DFT results

[r2SCAN] Mn substitution for Cu at the (112)[11̄0] symmetric tilt GB in CuAl₂ (θ phase), solute on the most highly compressed Cu site, 0.83 nm² of boundary per solute atom (remark: not checked against measurements): ΔE_seg from a substitutional site in bulk CuAl₂ (negative = attractive) = -0.02 eV